Calculated properties

crystal; case; theory; remark; result
the gas-phase reaction Al(N(CH3)2)2(EtCp) → Al(N(CH3)2)(EtCp) + N(CH3)2; -; PBE0-D3(BJ); not checked against measurements; "enthalpy of reaction at 298 K 335.0 kJ/mol; ΔrS at 298 K, 1 bar 211 J/(mol K)"
gas-phase reaction CH3N(CH3)CHO → CH3N(CH2)CHO + H; -; RPBE//PBE0-D3(BJ); not checked against measurements; enthalpy of reaction at 298 K 359.2 kJ/mol
gas-phase proton-transfer reaction SiH4 + HI → SiH3I + H2; -; PW6B95-D3(BJ)//ωB97X-D3(BJ); -; ΔH_rxn at 298 K -64.8 kJ/mol
the gas-phase reaction HfCl4 + cyclo[NHSiH2NHSiH2] → Hf(NHSiH2NHSiH2Cl)Cl3; "second reactant: a molecular model of a silazane ring of two Si; surface modeled: silicon nitride"; r2SCAN-D4//ωB97X-D3(BJ); "not checked against measurements; the new group bends back onto the metal, which a surface may not allow; a structure keeps a stray imaginary mode"; ΔH_rxn at 298 K -98.5 kJ/mol
gas-phase reaction Al(CH3)3 + cyclo[OSiH2OSiH2] → Al(OSiH2OSiH2CH3)(CH3)2; "second reactant: a molecular model of a siloxane ring of two Si; surface modeled: silica"; PW6B95-D3(BJ)//ωB97X-D3(BJ); "not checked against measurements; the new group bends back onto the metal, which a surface may not allow"; ΔH_rxn at 298 K -196.5 kJ/mol
gas-phase abstraction Ru(cymene)(tmm) + CH3 → Ru(cyclo[C(C(CH3)2)CHCHC(CH3)CHCH])(tmm) + CH4; cymene: p-cymene, tmm: trimethylenemethane; r2SCAN-D4//ωB97X-D3(BJ); the same calculation in ωB97M-V missed its lab check on transition metals' reaction enthalpies; ΔH_rxn at 298 K -81.7 kJ/mol
gas-phase reaction SiH3(NSi2H6) + HF → SiH3F + disilazane; NSi2H6: disilylamido; ωB97M-V//PBE0-D3(BJ); not checked against measurements; "enthalpy of reaction at 298 K -65.7 kJ/mol; G(products) − G(reactants) at 298 K and 1 bar -71 kJ/mol; G(products) − G(reactants) at 500 K and 1 bar -75 kJ/mol; G(products) − G(reactants) at 700 K and 1 bar -77 kJ/mol"
the gas-phase reaction Si(NEt2)4 + H2O → Si(NEt2)3(OH) + HNEt2; -; PBE0-D3(BJ); not checked against measurements; "enthalpy of reaction at 298 K -45.7 kJ/mol; molar reaction entropy Δ_rS_m at 298 K and 1 bar 83 J/(mol K)"
gas-phase reaction SiMe3Cl + HF → SiMe3F + HCl; -; ωB97M(2)//PBE0-D3(BJ); -; enthalpy of reaction at 298 K -39.0 kJ/mol
gas-phase reaction Ru(cymene) + Si(OH)4 → RuH(OSi(OH)3)(cymene); "second reactant: a molecular model of a silanol, in a model with no Si-H; surface modeled: silica; cymene: p-cymene"; PBE0-D3(BJ)//ωB97X-D3(BJ) (ωB97X-V for some structures); not checked against measurements; ΔH_rxn at 298 K -175.3 kJ/mol
gas-phase reaction Si(nBu)Cl3 → SiHCl3 + C4H8; C4H8: 1-butene; ωB97M(2)//PBE0-D3(BJ); not checked against measurements; enthalpy of reaction at 298 K 142.3 kJ/mol
gas-phase reaction cyclo[C(CO)CHCHCHCH] → cyclo[CCHCHCHCH] + CO; -; rev-vdW-DF2//PBE0-D3(BJ); not checked against measurements; enthalpy of reaction at 298 K 360.8 kJ/mol
gas-phase formation of IrH(CO)3 and Al(CH3)2Cl from IrCl(CO)3 and AlH(CH3)2 via ligand exchange; -; r2SCAN-D4//ωB97X-D3(BJ); not checked against measurements; ΔH_rxn at 298 K -107.3 kJ/mol
gas-phase reaction SiH3Cl → SiH2 + HCl; -; rev-vdW-DF2//PBE0-D3(BJ); not checked against measurements; enthalpy of reaction at 298 K 305.5 kJ/mol
gas-phase reaction Ru(C6H6)(chd) → Ru(chd) + C6H6; chd: 1,3-cyclohexadiene; ωB97M(2)//PBE0-D3(BJ); "not checked against measurements; far from the other functionals"; enthalpy of reaction at 298 K 354.4 kJ/mol
gas-phase reaction CH2CCHC(CH2)OH → CH2CCHC(CH2)O + H; -; rev-vdW-DF2//PBE0-D3(BJ); not checked against measurements; enthalpy of reaction at 298 K 348.1 kJ/mol